Within r2SCAN+rVV10, an inhibitor layer of octylphosphonic acid (bound by OctPO3H2 → PC8H18O3* + ½ H2) on clean Mo(110) (in-plane cell area 1.54 nm², areal density of 0.7 molecules/nm²) is found to have an average O-Mo bond length to the surface of 2.28 angstrom, an average total Bader charge of the largest chemisorbed fragment of a molecule of -0.88 e and a change in cell dipole moment relative to the uninhibited surface, positive with the positive end outward of 0.76 e Å.